Ti3Sn [Pm-3m] by WC (remark: doubtful) → ⟨vF⟩ 1.845 10⁵ m/s
TiZnIn2 [P4/mmm], fixed ScZnIn2 cell by AM05 (remark: doubtful) → ⟨vF⟩ 5.160 10⁵ m/s